First-principles data

tetragonal ZrCo$_2$Al$_5$ (I4/mmm) | r²SCAN | magnetisation 0.047 T | spin polarisation at Fermi level 18 %
PaTi4S8 (R-3m) | r²SCAN | magnetisation 0.046 T | spin polarisation at Fermi level 8 %
rhombohedral Ni$_2$Fe$_3$Sb(PO$_4$)$_6$ (R3) | r2SCAN+U | magnetisation 0.027 T
trigonal KNaRuF$_6$ (P-31c) | r²SCAN | magnetisation 0.15 T